First-principles data

| compound | system | functional | remark | result |
|---|---|---|---|---|
| dissociation of adsorbed BH2OC(CH3)(CHC(CH3)(O)) into adsorbed BHOC(CH3)(CHC(CH3)(O)) and an adsorbed H atom on the (100) surface of Rh | - | harmonic transition-state theory on RPBE//rev-vdW-DF2 | a lower, chelated state may have been missed | log10 of the forward rate constant in s⁻¹ at 200 °C 10.3; log10 of the forward rate constant in s⁻¹ at 300 °C 10.8; log10 of the forward rate constant in s⁻¹ at 400 °C 11.1 |
| Al(CH3CH(CH2)CH3)(acac)* decomposition to Al(CH3CH(CH2)CH3)* + acac* over RuAl(110) (Al/Ru-terminated) | acac: acetylacetonate | harmonic transition-state theory on r²SCAN+rVV10//rev-vdW-DF2 | the same calculation in rev-vdW-DF2 missed its lab check on barriers; DFT didn't follow the whole path; the slab's lower magnetic state isn't used | log10 of the forward rate constant in s⁻¹ at 200 °C 3.0; log10 of the forward rate constant in s⁻¹ at 300 °C 5.0; log10 of the forward rate constant in s⁻¹ at 400 °C 6.4; log10 of the reverse rate coefficient in s⁻¹ per surface site at 300 °C, for unit coverages of the reacting species 10.4 |
| breakup of surface-bound HCOOH into adsorbed HCO and OH fragments on the (110) face of molybdenum already carrying 10.7 CO per square nanometer | simulation cell of 1.12 nm² in the surface plane | harmonic transition-state theory on r²SCAN+rVV10//rev-vdW-DF2 | the same calculation in rev-vdW-DF2 missed its lab check on clean surfaces' barriers; the barrier may be too high, as the path starts above the reactants' lowest state | log10 of the forward rate constant in s⁻¹ at 200 °C 5.5; log10 of the forward rate constant in s⁻¹ at 300 °C 6.8; log10 of the forward rate constant in s⁻¹ at 400 °C 7.7; log10 of the reverse rate coefficient in s⁻¹ per surface site at 300 °C, for unit coverages of the reacting species -5.4 |
| the reaction Ir(CH2CHCHCH2)* + O* → Ir* + CH2CHCH(CH2)O* on Ir(100) | - | harmonic transition-state theory on RPBE//rev-vdW-DF2 | the saddle is only one stage's, and another may be higher; DFT didn't follow the whole path | log10 of the forward rate constant in site⁻¹ s⁻¹ at 200 °C and unit coverages -8.4; log10 of the forward rate constant in site⁻¹ s⁻¹ at 300 °C and unit coverages -4.8; log10 of the forward rate constant in site⁻¹ s⁻¹ at 400 °C and unit coverages -2.3; log10 of the reverse rate coefficient in s⁻¹ per surface site at 300 °C, for unit coverages of the reacting species 3.2 |
| SiH2Cl2* → SiHCl2* + H* on F-precovered, Si-terminated Mo3Si(110) (14.8 F/nm²) | simulation cell of 1.35 nm² in the surface plane | harmonic transition-state theory on RPBE//rev-vdW-DF2 | the surface itself rearranges; the layer rearranges into a lower form than its reference; it may split as it lands; the layer has a lower arrangement that the search missed; counts from the reactant's rearranged layer; may include a further rebuilding of the surface; the reactant is unbound in this method, so this means little | log10 of the forward rate constant in s⁻¹ at 200 °C -13.7; log10 of the forward rate constant in s⁻¹ at 300 °C -9.3; log10 of the forward rate constant in s⁻¹ at 400 °C -6.2 |
| reaction Ru(C2H5)Cp(CO)2* → Ru(C2H4)Cp(CO)2* + H* on Ru(10-15) precovered with 11.8 H per nm² | simulation cell of 1.69 nm² in the surface plane | harmonic transition-state theory on RPBE//rev-vdW-DF2 | the barrier may be too high, as the path starts above the reactants' lowest state; may be too fast, as any rise to the separated fragments isn't counted; the reactant is unbound in this method, so this means little | log10 of the forward rate constant in s⁻¹ at 200 °C -2.3; log10 of the forward rate constant in s⁻¹ at 300 °C 0.2; log10 of the forward rate constant in s⁻¹ at 400 °C 2.0 |
| the reaction CCHCHCCHC* → CHCCHCHC* + C* on Mo/Si-terminated tetragonal MoSi2(110) | - | harmonic transition-state theory on optB88-vdW//rev-vdW-DF2 | the same calculation in rev-vdW-DF2 missed its lab check on barriers | log10 of the forward rate constant in s⁻¹ at 200 °C -4.4; log10 of the forward rate constant in s⁻¹ at 300 °C -1.2; log10 of the forward rate constant in s⁻¹ at 400 °C 1.0; log10 of the reverse rate coefficient in s⁻¹ per surface site at 300 °C, for unit coverages of the reacting species 0.2 |
| the reaction HfCp(NH)Cl3* → HfCpCl3* + NH* on Hf/N-terminated HfN(100) | - | harmonic transition-state theory on rev-vdW-DF2 | this method missed its lab check on barriers | log10 of the forward rate constant in s⁻¹ at 200 °C -9.3; log10 of the forward rate constant in s⁻¹ at 300 °C -5.5; log10 of the forward rate constant in s⁻¹ at 400 °C -2.9; log10 of the reverse rate coefficient in s⁻¹ per surface site at 300 °C, for unit coverages of the reacting species 6.7 |
| ScBr3* dissociation to ScBr2* and Br* on the Al/Sc-terminated Al3Sc(111) surface at a preadsorbed CH3 coverage of 8.6 nm⁻² | simulation cell of 1.16 nm² in the surface plane | harmonic transition-state theory on rev-vdW-DF2 | this method missed its lab check on clean surfaces' barriers; the layer rearranges into a higher form than its reference, and a lower one may exist; the barrier may be too high, as the path starts above the reactants' lowest state; the saddle has no imaginary mode on a rigid slab; may be too fast, as any rise to the separated fragments isn't counted | log10 of the forward rate constant in s⁻¹ at 200 °C -7.4; log10 of the forward rate constant in s⁻¹ at 300 °C -4.1; log10 of the forward rate constant in s⁻¹ at 400 °C -1.8 |
| SiHCl3* → SiCl3* + H* on Br-precovered, Si-terminated TaSi2(10-12) (7.9 Br/nm²) | simulation cell of 1.53 nm² in the surface plane | harmonic transition-state theory on rev-vdW-DF2 | this method missed its lab check on clean surfaces' barriers; the surface itself rearranges; the layer has a lower arrangement that the search missed; the barrier may be too high, as the path starts above the reactants' lowest state; the layer rearranges into a higher form than its reference, and a lower one may exist; may include a further rebuilding of the surface; may be too fast, as any rise to the separated fragments isn't counted | log10 of the forward rate constant in s⁻¹ at 200 °C -9.8; log10 of the forward rate constant in s⁻¹ at 300 °C -5.9; log10 of the forward rate constant in s⁻¹ at 400 °C -3.2 |
| dissociation of adsorbed C2H5 into adsorbed CH3 and CH2 on the Al-terminated NiAl(100) surface | - | harmonic transition-state theory on RPBE//rev-vdW-DF2 | - | log10 of the forward rate constant in s⁻¹ at 200 °C -5.9; log10 of the forward rate constant in s⁻¹ at 300 °C -2.6; log10 of the forward rate constant in s⁻¹ at 400 °C -0.3; log10 of the reverse rate coefficient in s⁻¹ per surface site at 300 °C, for unit coverages of the reacting species -8.4 |
| surface reaction CH3CCH3* → CH3CCH2* + H* over η2-CuAl(001) (Al/Cu termination, b < c < a setting) | - | harmonic transition-state theory on rev-vdW-DF2 | this method missed its lab check on barriers | log10 of the forward rate constant in s⁻¹ at 200 °C 3.9; log10 of the forward rate constant in s⁻¹ at 300 °C 5.6; log10 of the forward rate constant in s⁻¹ at 400 °C 6.9; log10 of the reverse rate coefficient in s⁻¹ per surface site at 300 °C, for unit coverages of the reacting species 5.9 |
| the reaction HCl* → Cl* + H* on Si-terminated IrSi(011) (axes b < a < c) precovered with 12.7 F per nm² | 1.57 nm² cell | harmonic transition-state theory on optB88-vdW//rev-vdW-DF2 | the same calculation in rev-vdW-DF2 missed its lab check on clean surfaces' barriers; the surface itself rearranges; the layer rearranges into a lower form than its reference; the layer has a lower arrangement that the search missed; counts from the reactant's rearranged layer; the search may have missed a lower arrangement of the layer; may include a further rebuilding of the surface; the layer is metastable; only an estimate, as no saddle converged | log10 of the forward rate constant in s⁻¹ at 200 °C 9.4; log10 of the forward rate constant in s⁻¹ at 300 °C 9.6; log10 of the forward rate constant in s⁻¹ at 400 °C 9.8 |
| SiH3Cl* → SiH3* + Cl* on I-precovered, Si-terminated NbSi2(10-12) (5.2 I/nm²) | simulation cell of 1.53 nm² in the surface plane | harmonic transition-state theory on optB88-vdW//rev-vdW-DF2 | the same calculation in rev-vdW-DF2 missed its lab check on clean surfaces' barriers; the saddle has no imaginary mode on a rigid slab; the surface itself rearranges; the layer rearranges into a higher form than its reference, and a lower one may exist | log10 of the forward rate constant in s⁻¹ at 200 °C 6.2; log10 of the forward rate constant in s⁻¹ at 300 °C 7.0; log10 of the forward rate constant in s⁻¹ at 400 °C 7.6; log10(s_r) at 300 °C, with s_r the reactive sticking coefficient without blocking by the layer -3.7 |
| reaction Co(acac)2* → Co(CH3C(O)CHC(CH2)O)(acac)* + H* on Si-terminated CoSi2(111) precovered with 6.1 Co per nm² | 1.49 nm² cell, acac: acetylacetonate | harmonic transition-state theory on optB88-vdW//rev-vdW-DF2 | the same calculation in rev-vdW-DF2 missed its lab check on clean surfaces' barriers; may be too fast, as any rise to the separated fragments isn't counted | log10 of the forward rate constant in s⁻¹ at 200 °C 5.9; log10 of the forward rate constant in s⁻¹ at 300 °C 6.9; log10 of the forward rate constant in s⁻¹ at 400 °C 7.7; log10 of the reactive sticking probability at 300 °C 0.0 |
| reaction Ti(CH3)2Cp2* → Ti(CH2)(CH3)Cp2* + H* on Si-terminated C54-TiSi2(111) precovered with 8.8 Cl per nm² | simulation cell of 1.82 nm² in the surface plane | harmonic transition-state theory on r²SCAN+rVV10//rev-vdW-DF2 | the same calculation in rev-vdW-DF2 missed its lab check on clean surfaces' barriers; the surface itself rearranges; the layer rearranges into a lower form than its reference; the barrier may be far too high, as the path may not begin at the reactant's lowest pose; counts from the reactant's rearranged layer; the top may be too high, as its layer is in a higher form than the reactant's; may include a further rebuilding of the surface; only an estimate, as no saddle converged; may be too fast, as any rise to the separated fragments isn't counted | log10 of the forward rate constant in s⁻¹ at 200 °C -18.9; log10 of the forward rate constant in s⁻¹ at 300 °C -13.2; log10 of the forward rate constant in s⁻¹ at 400 °C -9.2 |
| reaction Ni(acac)2* → Ni(CH3C(O)CHC(CH2)O)(acac)* + H* on Ni/Si-terminated NiSi(111) precovered with 7.8 Ni per nm² | 1.54 nm² cell, acac: acetylacetonate | harmonic transition-state theory on optB88-vdW//rev-vdW-DF2 | the same calculation in rev-vdW-DF2 missed its lab check on clean surfaces' barriers; may be too fast, as any rise to the separated fragments isn't counted | log10 of the forward rate constant in s⁻¹ at 200 °C 2.5; log10 of the forward rate constant in s⁻¹ at 300 °C 4.3; log10 of the forward rate constant in s⁻¹ at 400 °C 5.5; log10 of the reactive sticking probability at 300 °C 0.0 |
| dissociation of adsorbed SiF3CH3 into adsorbed CH3 and SiF3 on Si-terminated ZrSi2(021) (lattice parameters c < a < b) | - | harmonic transition-state theory on optB88-vdW//rev-vdW-DF2 | the same calculation in rev-vdW-DF2 missed its lab check on barriers | log10 of the forward rate constant in s⁻¹ at 200 °C -4.7; log10 of the forward rate constant in s⁻¹ at 300 °C -1.9; log10 of the forward rate constant in s⁻¹ at 400 °C 0.0; log10 of the reverse rate coefficient in s⁻¹ per surface site at 300 °C, for unit coverages of the reacting species -8.4; log10 of the reactive sticking probability at 300 °C -14.4 |